First-principles data

r2SCAN gives Au3 Zn5 (C2/m) a mean net atomic charge of Au from Bader analysis of -0.81 e and a mean net atomic charge of Zn from Bader analysis of 0.49 e.